Computed values

According to DFT (PBEsol), Ru<sub>3</sub>Ni<sub>2</sub>Al<sub>5</sub> (space group P4/mmm, no. 123) has an electron-phonon resistivity at 300 K of 13.4 μΩ-cm.
At the DFT (r2SCAN) level, GaAl<sub>4</sub>P<sub>5</sub> (space group I-4m2, no. 119) shows a ΔE<sub>f</sub> of -0.70 eV atom⁻¹.
According to DFT (r2SCAN), Sn3AuN (space group Pm-3m, no. 221) has a calculated band-gap energy of 0.00 eV.
At the r2SCAN+D3(BJ) level, Hg3Te2Cl2 (space group I213) shows a ΔE<sub>f</sub> of -0.55 eV atom⁻¹.
According to optB88-vdW, hexagonal YSi<sub>2</sub> (ε_[0001] = +1.6%, uniaxial) has a D(E) averaged from about 0.2 eV below to about 0.2 eV above E<sub>F</sub> of 0.590 states/eV per atom, an average v<sub>F</sub> of 6.943 10⁵ m/s and a stress along the uniaxial loading direction (positive for tension) of 1.704 GPa.
According to SevenNet-0 (machine-learned potential), PdAu<sub>2</sub>Zn<sub>2</sub> (space group R-3m, no. 166) (at a pressure of 4.5 GPa) has a lowest zone-center optical phonon frequency (negative if imaginary) of 68.84 cm^-1.
At the DFT (PBEsol) level, LuNbSe<sub>4</sub> (space group P2/c, no. 13) shows a ΔE<sub>f</sub> of -1.03 eV atom⁻¹.
At the r2SCAN+D3(BJ) level, Li3RhO4 (space group Cmmm) (+2% biaxial strain in the (010) plane, other dimensions held) shows a largest local magnetic moment (spin contribution) of 0.935 Bohr magnetons, a strain-induced change in total energy of 5.090 meV per atom and a mean in-plane stress σ<sub>∥</sub> (positive = tensile) of 4.496 GPa.
According to DFT (PBEsol), Sr2CdPSb (space group Cmc21) has a ΔE<sub>f</sub> of -0.90 eV atom⁻¹.
According to PBEsol+D3(BJ), LaZn<sub>2</sub>GaGe (space group Imm2, no. 44) has a ΔE<sub>f</sub> of -0.53 eV atom⁻¹.
According to DFT (PBEsol), AlAu (space group P-6m2) (1 + 1 superlattice) has an average volume per atom of 16.9 Å3/atom.
According to DFT (r2SCAN), KBeP (space group P-6m2, no. 187) has a lowest zone-center optical phonon frequency (negative if imaginary) of 132.3 cm^-1, an average κ<sub>L</sub> at room temperature of 16.34 W/m·K, a phonon thermal conductivity κ<sub>ph</sub> in the plane normal to c at room temperature of 21.43 W/m·K, a lattice thermal conductivity κ<sub>L</sub> along c at room temperature of 6.138 W/m·K and a Tr(κ<sub>L</sub>)/3 at room temperature with zero isotopic mass variance of 16.64 W/m·K.
At the DFT (r2SCAN) level, V<sub>2</sub>CGe (space group C2/m, no. 12) shows a calculated band-gap energy of 0.00 eV. Experimentally, V2CGe (MAX phase, P63/mmc) has a band gap of 0 eV (a metal, no gap).
According to DFT (LDA), VNiSi (space group C2/m, no. 12) (remark: doubtful: it includes the strain energy of another functional's geometry) has a ΔE<sub>f</sub> of -0.49 eV atom⁻¹.
At the DFT (LDA) level, YPd3Ga4 (space group P4/mmm) shows a D(E) averaged from about 0.2 eV below to about 0.2 eV above E<sub>F</sub> of 0.489 states/eV per atom.
At the hybrid DFT (HSE06) level, AgBi2PO6 (space group P2/m) (remark: doubtful: the cell and its end members may not have kept one structure) shows a mixing energy relative to AgBi<sub>3</sub>O<sub>6</sub> and AgP<sub>3</sub>O<sub>6</sub> in the P2/m structure of 456.2 meV per atom.